First-principles data

Calculations on AsSF [P2_1/m] with hybrid DFT (HSE06) yield a calculated least direct gap of 3.57 eV and a calculated band gap with spin-orbit coupling of 3.43 eV.

Calculations on Ca12Cu6Ga [Im-3] with DFT (r2SCAN) yield a permittivity at 633 nm (ε1) of -7.2 and a permittivity at 633 nm (ε2) of 12.

With DFT (r2SCAN), we obtain for Y2RhIrGa4 [Amm2] an absorption of a small sphere in water (400 to 700 nm) of 19 μm²/μm³ and an absorption of a small sphere in water (700 to 1350 nm) of 6.3 μm²/μm³.

Calculations on LaFeCoGe2 [I-4m2] with DFT (r2SCAN) yield a density of 7.40 g/cm³.

With DFT (r2SCAN), we obtain for Zr3RhCu2 [Cmmm] a bulk modulus of 139 GPa.

Calculations on YbB12 [Fm-3m] with DFT (r2SCAN) yield an absorption of a small sphere in water (400 to 700 nm) of 13 μm²/μm³ and an absorption of a small sphere in water (700 to 1350 nm) of 8.8 μm²/μm³.

With DFT (r2SCAN), we obtain for MgNbO3F [C2/m] a mean electron mass of 2.70 m_e.

With DFT (r2SCAN), we obtain for Rb2Pd3ZrS6 [Fmmm] an energy of formation of -1.18 eV/atom.